First-principles data

formula & symmetry & system & method & remark & result \\
\hline
Si$_2$N$_2$O & - & primary knock-on silicon atom, sinoite-type lattice with c < b < a, bonded to 3 N, 1 O, 200-atom cell at 0 K, recoil roughly 3° from anti-parallel to one bond, 68° from a bond to a neighbour, 81° from c, its line 1.6 Å off the N atom 0.7 Å ahead, one trajectory, recoil energy 42.8 eV & HSE06 on r2SCAN geometries & not checked against measurements & highest potential energy of any trajectory frame, referenced to the ideal crystal 35.41 eV \\
BN & F$\bar{4}$3m & primary knock-on boron atom, single 61.6 eV recoil event, 4 N nearest neighbours, 184-atom supercell at 0 K, initial velocity ~3° from [$\bar{1}$$\bar{1}$$\bar{1}$] and 68° from the vector to one of those neighbours, aimed to miss the N atom 4.7 Å ahead by 0.2 Å & r2SCAN molecular dynamics & - & excess potential energy over the defect-free crystal at t = 258.78 fs 23.29 eV \\
ordered In$_{0.5}$Ga$_{0.5}$As & - & primary knock-on gallium atom, CuAu-ordered ZB, knock-on atom with 4 As neighbours, 144-atom box at 0 K, recoil direction [0.33 -1 -0.5], 25° off the nearest bond, undeflected path passing 1.0 Å from the As atom 2.3 Å ahead, single 11.9 eV recoil run & r2SCAN molecular dynamics & - & excess potential energy over the defect-free crystal at t = 6.96 fs 0.84 eV; excess potential energy over the defect-free crystal at t = 8.99 fs 1.49 eV; excess potential energy over the defect-free crystal at t = 13.29 fs 3.38 eV; excess potential energy over the defect-free crystal at t = 18.23 fs 5.23 eV; excess potential energy over the defect-free crystal at t = 27.94 fs 3.59 eV; excess potential energy over the defect-free crystal at t = 40.45 fs 3.71 eV \\
SiC & P6$_3$mc & primary knock-on silicon atom, 4H polytype, struck atom on one of the polytype's inequivalent sites, 4-fold coordinated by C, 192 atoms in the cell, 0 K, knock-on direction roughly 3° from [11$\bar{2}$0], 37° away from a bond, line passing 0.2 Å from the Si atom 3.1 Å ahead, single 56.3 eV recoil trajectory & PBEsol on r2SCAN geometries & not checked against measurements & highest potential energy of any trajectory frame, referenced to the ideal crystal 41.40 eV \\
GaN & P6$_3$mc & primary knock-on nitrogen atom, wurtzite-type, 192-atom supercell at 0 K, one trajectory, recoil atom 4-fold coordinated by Ga, launched with 17.2 eV along [-1 0.57 0.43 0.55], 33° from head-on with a bonding partner, Ga atom 1.6 Å along the launch line and 1.1 Å off it & PBEsol on r2SCAN geometries & not checked against measurements & highest potential energy of any trajectory frame, referenced to the ideal crystal 12.86 eV \\
Sb$_2$Te$_3$ & - & primary knock-on tellurium atom, Bi2Te3-type, 3 Sb nearest neighbours, 140 atoms, 0 K, lattice fixed at r2SCAN+rVV10, PKA launched about 3° off [11$\bar{2}$0], 42° away from a bonded neighbour, passing 0.2 Å from the Te atom lying 4.3 Å ahead, one run with an 8.29 eV PKA & r2SCAN & not checked against measurements & highest potential energy of any trajectory frame, referenced to the ideal crystal 6.10 eV \\
AlAs & F-43m & recoiling As atom, bonded to 4 Al, 144-atom cell at 0 K, kicked along [0.32 -0.48 1], 26° from pointing at a bonded neighbour, on a line that passes 1.1 Å from the Al atom 2.2 Å ahead, one trajectory after a recoil of 18.8 eV & HSE06 on r2SCAN geometries & not checked against measurements & highest potential energy of any trajectory frame, referenced to the ideal crystal 15.68 eV \\